Compound & Symmetry & Functional & Result \\
\hline
La3Pt2Ge3 & Cmcm & DFT-r2SCAN & number of 5d electrons per lanthanum atom in filled states 2.0; occupied La 5d band centre relative to E$_{F}$ -2.49 eV; number of 4f electrons per lanthanum atom in filled states 0.2; occupied La 4f band centre relative to E$_{F}$ -1.75 eV; number of 5d electrons per platinum atom in filled states 8.9; occupied Pt 5d band centre relative to E$_{F}$ -3.46 eV \\
rhombohedral Pb$_{4}$CmF$_{11}$ & R3m, No. 160 & DFT-r2SCAN & occupation number n_5f per Cm atom 7.1; center of gravity of occupied Cm 5f states relative to the valence band edge E$_{v}$ -0.47 eV; number of 2p electrons per fluorine atom in filled states 5.6; centroid of the occupied F 2p PDOS (E$_{VBM}$ = 0) -2.86 eV \\
C9H8Br2O & P21/c & r2SCAN+rVV10 & number of 2p electrons per carbon atom in filled states 2.7; centroid of the occupied C 2p PDOS (E$_{VBM}$ = 0) -4.65 eV; number of 1s electrons per hydrogen atom in filled states 0.6; centroid of the occupied H 1s PDOS (E$_{VBM}$ = 0) -5.59 eV; number of 2p electrons per oxygen atom in filled states 4.7; centroid of the occupied O 2p PDOS (E$_{VBM}$ = 0) -4.02 eV \\
SrNiRhSb2 & P4/nmm & DFT-r2SCAN & number of 5p electrons per antimony atom in filled states 3.7; occupied Sb 5p band centre relative to E$_{F}$ -3.57 eV \\